Calculated properties

When CrTi6Sb2 (Amm2) (at 12 gigapascals) is calculated with GGA-PBEsol, the unit-cell edge length a is 3.242 Å, the unit-cell parameter b is 12.33 Å, the unit-cell parameter c is 7.118 Å, the volumetric mass density is 6.801 g/cm³, the average nearest-neighbor distance ⟨dNN⟩ is 2.579 Å and the minimum distance from Cr to its nearest neighbors is 2.376 Å.